Computed values

compound & space group & functional & remark & highest zone-center phonon [cm⁻¹] \\
\hline
tetragonal Ag2ZnSiTe4 & I-4 & r2SCAN+rVV10 & without LO-TO splitting & 339 \\
monoclinic Nb6C5 & C2/m & r²SCAN & without LO-TO splitting & 695 \\